Simulation summary

ordered Al0.25Ga0.75Te0.75Se0.25 (Cm) by rev-vdW-DF2 -> unit-cell parameter a 6.960 Å, lattice constant b 4.026 Å, c lattice constant 16.74 Å, calculated density 4.943 g cm⁻³, mean nearest-neighbour (NN) spacing 2.553 Å, average distance from Te to its 3 nearest neighbors 2.671 Å